transition-state theory on rev-vdW-DF2//r²SCAN+rVV10 gives the reaction C5H13O2Si* → C3H7* + C2H6O2Si* at a full inhibitor layer of trimethoxy(propyl)silane (bound by Si(nPr)(OMe)3 → SiC5H13O2* + CH2O* + ½ H2; 2.0 per nm²) on bare W(110) (1.48 nm² cell) (remark: r2SCAN+rVV10 missed its lab check on layers' densities and losses; an unconfirmed saddle; with estimated vibrations) an Ea(forward, 250 °C) in the Arrhenius rate law of 1.34 eV, a common logarithm of the forward-reaction rate coefficient in s⁻¹ at 250 °C of 0.6 and a log10 of the one-way (forward) rate per site in s⁻¹ at 250 °C, with no reverse reaction of 0.6. transition-state theory on HSE06-D3(BJ)//r²SCAN+rVV10 predicts that the reaction C4H9S* → C4H8 + S* + H* at a full inhibitor layer of butanethiol (bound by BuSH + OH* → C4H9S* + H2O; 3.1 per nm²) on amorphous Ta2O5 with 4.7×10¹⁴ OH/cm² (surface cell area 1.27 nm²) (remark: r2SCAN+rVV10 missed its lab check on layers' densities and losses; one patch of a glass that a learned potential made; the slab has a lower form) has an Ea(forward, 250 °C) in the Arrhenius rate law of 1.95 eV, a common logarithm of the forward-reaction rate coefficient in s⁻¹ at 250 °C of -5.6, a log10 of the rate constant of the reverse reaction in s⁻¹ at 250 °C of 6.6, an Ea for desorption of the gaseous product (Arrhenius, 250 °C) of 0.44 eV and a base-10 logarithm of the product desorption rate constant in s⁻¹ at 250 °C of 12.0. transition-state theory on ωB97M-V//r²SCAN+rVV10 predicts that the reaction C4H7O2* + H* → nPrCOOH at a full inhibitor layer of butanoic acid (bound by nPrCOOH + OH* → C4H7O2* + H2O; 4.5 per nm²) on amorphous Al2O3 with 7.2×10¹⁴ OH/cm² (surface cell area 1.11 nm²) (remark: r2SCAN+rVV10 missed its lab check on layers' densities and losses; one patch of a glass that a learned potential made; the slab has a lower form) has an Ea(forward, 250 °C) in the Arrhenius rate law of 1.25 eV, a common logarithm of the forward-reaction rate coefficient in s⁻¹ at 250 °C of 1.2 and a log10 of the rate constant of the reverse reaction in s⁻¹ at 250 °C of 10.8. transition-state theory on ωB97M-V//r²SCAN+rVV10 predicts that the reaction C6H12BO3* + H* → C6H13BO3 at a full inhibitor layer of pinacolborane (bound by HBpin + H* → BC6H12O2* + H2; 3.3 per nm²) on amorphous HfO2 with 6.7×10¹⁴ OH/cm² (surface cell area 1.19 nm²) (remark: r2SCAN+rVV10 missed its lab check on layers' densities and losses; one patch of a glass that a learned potential made) has an Ea(forward, 250 °C) in the Arrhenius rate law of 1.22 eV, a common logarithm of the forward-reaction rate coefficient in s⁻¹ at 250 °C of 1.2, a log10 of the rate constant of the reverse reaction in s⁻¹ at 250 °C of 8.8, an Ea for desorption of the gaseous product (Arrhenius, 250 °C) of 1.57 eV and a base-10 logarithm of the product desorption rate constant in s⁻¹ at 250 °C of 3.5. transition-state theory on r²SCAN+rVV10 gives the reaction C2H5O* → C2H4 + O* + H* at a full inhibitor layer of ethanol (bound by EtOH + OH* → C2H5O* + H2O; 4.1 per nm²) on amorphous TiO2 with 4.1×10¹⁴ OH/cm² (surface cell area 1.46 nm²) (remark: this method missed its lab check on layers' densities and losses; one patch of a glass that a learned potential made) an Ea(forward, 250 °C) in the Arrhenius rate law of 1.46 eV, a log10(A/s⁻¹) for the forward reaction at 250 °C of 12.3, a common logarithm of the forward-reaction rate coefficient in s⁻¹ at 250 °C of -1.8, a log10 of the rate constant of the reverse reaction in s⁻¹ at 250 °C of -1.0, an Ea for desorption of the gaseous product (Arrhenius, 250 °C) of 0.35 eV and a log10 of the attempt frequency for desorption of the volatile product in s⁻¹ at 250 °C of 15.0. transition-state theory on HSE06-D3(BJ)//r²SCAN+rVV10 predicts that the reaction C3H9OSi* + H* → C3H10OSi at a full inhibitor layer of (diethylamino)trimethylsilane (bound by SiMe3(NEt2) + H* → SiC3H9* + C4H11N; 2.8 per nm²) on amorphous SiO2 with 4.1×10¹⁴ OH/cm² (surface cell area 1.45 nm²) (remark: r2SCAN+rVV10 missed its lab check on layers' densities and losses; a lower path may exist; an unconfirmed saddle; one patch of a glass that a learned potential made; the slab has a lower form; with estimated vibrations) has an Ea(forward, 250 °C) in the Arrhenius rate law of 1.63 eV, a common logarithm of the forward-reaction rate coefficient in s⁻¹ at 250 °C of -2.2 and a log10 of the rate constant of the reverse reaction in s⁻¹ at 250 °C of 11.3.